When the first transition state in the aqueous cleavage of the Ta-O bond of TaO(OH)2-OTaO(OH)2 (a cluster model of Ta2O5) by HO2⁻ (keeping its O-O bond) (3 further explicit waters, etchant at 1 mol/L, a path on which the metal first binds the new group; at this point: Ta-O forms) is calculated with B3LYP-D4/C-PCM, the magnitude of the imaginary frequency is 42 cm-1.